With DFT-HSE06, we obtain for Li2Na2HfTe4 (space group C222) (remark: without LO-TO splitting) a highest-frequency Γ mode without LO–TO splitting of 468 1/cm.
With DFT-PBEsol, we obtain for orthorhombic Nb8AsP7 (space group Cmm2, #35) ((010) in-plane biaxial strain of -0.8%) (remark: without LO-TO splitting) a highest-frequency Γ mode without LO–TO splitting of 415 1/cm.
Calculations on BaMgZnGa2 (space group I-4m2) (+1% uniaxial strain along [110]) with DFT-PBEsol (remark: without LO-TO splitting) yield a highest-frequency Γ mode without LO–TO splitting of 234 1/cm.
With r²SCAN+D3(BJ), we obtain for rhombohedral magnesium telluride (MgTe) (space group R-3m, #166) (remark: without LO-TO splitting) a highest-frequency Γ mode without LO–TO splitting of 261 1/cm.
With DFT-r2SCAN, we obtain for orthorhombic Mg5SSe4 (space group Immm, #71) (remark: without LO-TO splitting) a highest-frequency Γ mode without LO–TO splitting of 320 1/cm.
With MACE-MPA-0 (machine-learned potential), we obtain for hexagonal InRuAs (space group P-62m, #189) (remark: without LO-TO splitting) a highest-frequency Γ mode without LO–TO splitting of 207 1/cm.
With DFT-HSE06, we obtain for Nb6VZn (space group I4/mmm) (remark: without LO-TO splitting) a highest-frequency Γ mode without LO–TO splitting of 249 1/cm.
Calculations on monoclinic CdHgS2 (space group C2, #5) ((010) in-plane biaxial strain of +2.4%) with DFT-PBEsol (remark: without LO-TO splitting) yield a highest-frequency Γ mode without LO–TO splitting of 318 1/cm.
With DFT-PBEsol, we obtain for tetragonal TiTaCu (space group P4/nmm, #129) (remark: without LO-TO splitting) a highest-frequency Γ mode without LO–TO splitting of 260 1/cm.
With DFT-PBEsol, we obtain for monoclinic Pb2Si3C3 (space group Pm, #6) (remark: without LO-TO splitting) a highest-frequency Γ mode without LO–TO splitting of 977 1/cm.
With r²SCAN+rVV10, we obtain for SnPbSeTe (space group Pmn21) (remark: without LO-TO splitting) a highest-frequency Γ mode without LO–TO splitting of 179 1/cm.
Calculations on monoclinic Sn5S2Te3 (space group Cm, #8) ((001) in-plane biaxial strain of -2%) with SevenNet-0 (machine-learned potential) (remark: doubtful: it relaxed to a cell whose proportions differ from the given one's by over 8%; without LO-TO splitting) yield a highest-frequency Γ mode without LO–TO splitting of 179 1/cm.